First-principles data

formula & space group & method & result \\
\hline
In₄BAs₄Sb & R3m & PBEsol & formation energy 0.13 eV per atom \\
Cu₈Co & I4/mmm & r2SCAN & volume 11.5 Å³ per atom \\